formula; space group; case; method; remark; result
monoclinic ZrTi5Pt4Ni2; Pm, no. 6; -; MACE-MPA-0 (machine-learned potential); -; θD from elastic constants 248.0 K
monoclinic Sr2Zn2In3Ga3; C2, no. 5; -; DFT-LDA; -; density of states N(E) averaged over approximately EF ± 0.4 eV 0.336 states/eV per atom
tetragonal GeSi2; I41/amd, no. 141; neutral Ge vacancy defect (VGe), supercell size: 30 atoms, chemical potential limit: Ge-rich; PET-OMat-S (machine-learned potential); -; defect formation energy 3.5 eV
tetragonal Fe2Pt2PdNi3; P4mm, no. 99; Li on the Ni site (LiNi) (next to 4 Fe, 6 Ni and 2 Pd), 1 out of 12; r2SCAN meta-GGA; -; "density of states N(E) averaged over approximately EF ± 0.4 eV 0.630 states/eV per atom; spin polarization near EF -50.89 %; net spin magnetization integrated over the cell 38.65 μB; largest on-site spin moment 3.446 μB"
AlB2-type chromium diboride; -; Ti on the Cr site (TiCr), 1 out of 8; PBEsol+DMFT; -; "largest local d moment surviving at long times in the paramagnet 1.140 μB; largest instantaneous d-electron local moment 2.176 μB"
Y5Pd2Ag; Fmmm; neutral Ag vacancy, 32-atom cell, from the pure elements; PET-OMAD-S (machine-learned potential); -; defect formation energy 1.6 eV
tetragonal AlB2P2As; I-4m2, no. 119; (1 0 0) slab, 8.6 Å slab; HSE12; -; ionization energy 5.1 eV
δ-GaSe; P63mc; sheet, 2 layers; PBEsol+D3(BJ); -; cleaving energy 0.5 J/m^2
rhombohedral FeCu2Al4; R-3m, no. 166; (0001) slab, 6.6 Å slab; DFT (PBEsol); -; magnetic moment 0.1 μ_B/atom
orthorhombic Zr3TaSi2; Fmm2, no. 42; (1 1 0) slab, 4.5 Å slab; r2SCAN meta-GGA; -; density of states N(E) averaged over approximately EF ± 0.2 eV 0.878 states/eV per atom
Be2Cu4Sn2PS7; Imm2; close pair; HSE06 hybrid DFT; doubtful: it includes the strain energy of another functional's geometry; defect pairing energy (negative when pairing is favourable) 0.169 eV
Heusler NbCo2Al; Fm-3m; Ag substituting for Nb, 1 in 8; DFT (PBEsol); -; "density of states N(E) averaged over approximately EF ± 0.4 eV 0.617 states/eV per atom; spin polarization near EF 15.22 %; net spin magnetization integrated over the cell 11.85 μB; largest on-site spin moment 0.821 μB"